* hydroxylated monoclinic HfO2(-111), with 2.3 terminal OH and 2.3 bridging OH per nm², S atom (in COS; bonded to C, and to Hf of the surface) of reacted COS (turned into CHO2S (with OH from the slab, on Hf)), coverage 0.76 per nm²: r²SCAN ΔSCF on r²SCAN+rVV10 geometries (remark: not checked against measurements; other products may be lower) S 2p3/2 BE shift (reference: S attached to C in COS vapor) -3.29 eV, initial-state contribution to the S 2p3/2 core-level shift relative to S bonded to C in gas-phase COS -1.18 eV, screening contribution to the S 2p3/2 binding energy shift with respect to S bound to C in gaseous COS -2.11 eV
* polar o-phase (Pca21) Hf0.5Zr0.5O2 (111) film with 10 layers of metal ions and vacuum on both sides, polarization along the c axis, alternating Hf/Zr layers, bare surfaces: PBEsol on r²SCAN+rVV10 geometries (remark: not checked against measurements) total energy of the corresponding bulk phase relative to the bulk m-phase (P21/c) 55.2 meV per cation, E_vac(P+ face) − E_vac(P− face) -3.60 eV
* single Hf adatom at an A step (with a square microfacet) of Pt(111): transition-state theory on r²SCAN+rVV10 with PBEsol's prefactor (remark: this method missed its lab check on barriers; the adatom is metastable, as it's lower once it enters or rearranges the surface; the slab's magnetism may be an artefact) Γ_edge per path for hops along the step foot at 25 °C 0.24 s⁻¹, Γ_edge per path for hops along the step foot at 100 °C 100 s⁻¹, Γ_edge per path for hops along the step foot at 250 °C 100000 s⁻¹, Γ_edge per path for hops along the step foot at 400 °C 4.8e+06 s⁻¹
* bare In0.5Ga0.5As(110), surface In atom (bonded to 2 As, and to F and Cl of the adsorbate; 0.7 Å below the adsorbate-free surface's top heavy atom) beside reacted ClF3 (split into Cl (on As and In), F (on Ga), F (on In) and F (on Ga and In)), coverage 0.69 per nm²: r²SCAN+rVV10 (remark: the alloy is an ordered stand-in; other products may be lower) length of the shortest indium–arsenic bond 2.55 Å, longest In-As bond distance 2.57 Å, bond length between surface In and adsorbate F 2.09 Å, bond length between surface In and adsorbate Cl 2.71 Å
* solid Os(cod)(C7H5F3) (C7H5F3 has SMILES FC(F)(F)c1ccccc1), hypothetical molecular crystal, packing as in the Ru analogue, space group P212121, 4 formula units per primitive cell: rev-vdW-DF2 mass per unit volume 2.310 g/cm3, shortest lattice parameter 8.196 Å, intermediate lattice parameter 10.980 Å, longest unit-cell edge 14.204 Å
* Si-O bond breaking by F⁻ in the water-solvated Si(CH3)(OH)2-OSiH3 cluster model of a low-dielectric-constant organosilicate, 4 additional explicit H₂O, etchant at 1 mol L⁻¹, associative reaction path: ωB97M-V/SMD//B3LYP-D4 (remark: this method missed its lab check; the change with temperature is unreliable) Gibbs free energy barrier at 80 °C (largest rise from the reactants or any preceding minimum) 72.6 kJ/mol, log10(k_Eyring/s⁻¹) per bond at 80 °C with 1 mol/L etchant 2.1
* an O vacancy with added NH near the interface of amorphous SiO2 on amorphous InGaZnO4, 3.3 Å into the amorphous InGaZnO4 from interface 1: HISS (remark: one site in one model; the passivant doesn't stay bonded at the defect; includes a wider rearrangement of the stack; an unsure charge correction; its depth differs with its charge; the same calculation in HSE06 missed its lab check) Et − Ev (+6/+4), a-InGaZnO4 1.74 eV, Et − Ev (+4/+2), a-InGaZnO4 2.13 eV
* Co(tmeda)Cl adsorbed on Co/Si-terminated CoSi2(110), tmeda: tetramethylethylenediamine: optB88-vdW//rev-vdW-DF2 (remark: the same calculation in rev-vdW-DF2 missed its lab check; some starts fell apart, so it may be short-lived) formation energy referenced to solid Co and gas-phase CH4, NH3, HCl and H2 2.94 eV